Simulation summary

Calculations on Y₂Zn₂Cd (#127) with DFT (r2SCAN) yield a bulk modulus of 66 GPa.
Calculations on FrCu₃S₂ (#164) with vdW-DF2 (remark: doubtful: it relaxed to a cell whose proportions differ from the given one's by over 8%) yield a bulk modulus of 14 GPa.
With DFT (PBEsol), we obtain for Y₂Ni₄AlGe₃ (#115) a bulk modulus of 135 GPa.
With PET-OMat-S (machine-learned potential), we obtain for V₅InC₂ (#71) a bulk modulus of 175 GPa.
Calculations on ordered Ta₀.₅Nb₀.₅Ir₅ (#12) with DFT (PBEsol) yield a bulk modulus of 356 GPa.
With hybrid DFT (HSE06), we obtain for Ni₇PtSn₈ (#164) a bulk modulus of 128 GPa.
With SevenNet-l3i5 (machine-learned potential), we obtain for La₂NOCl (#156) a bulk modulus of 55 GPa.
With PET-OMAD-S (machine-learned potential), we obtain for MgPb₄S₄Se (#160) a bulk modulus of 55 GPa.
Calculations on Ag₄Sn (#166) with DFT (PBEsol) yield a bulk modulus of 95 GPa.
With PET-OMat-S (machine-learned potential), we obtain for Rb₂K₂ZnBi₂ (#166) (using the Cs₂K₂ZnBi₂ cell parameters) a bulk modulus of 8 GPa.
With PET-OMat-S (machine-learned potential), we obtain for TaVSi₃C₅ (#156) a bulk modulus of 196 GPa.
Calculations on InSbSe₂ (#123) with GAM (remark: doubtful: the cell is unstable against strain in DFT) yield a bulk modulus of 39 GPa.
With DFT (r2SCAN), we obtain for HfRh (#123) (using the TaRh cell parameters) a bulk modulus of 262 GPa.
With DFT (r2SCAN), we obtain for PtRu (#166) a bulk modulus of 306 GPa.
With DFT (r2SCAN), we obtain for VCoSi (#166) a bulk modulus of 194 GPa.
Calculations on AgAlSe₂ (#84) with hybrid DFT (HSE06) yield a bulk modulus of 6 GPa.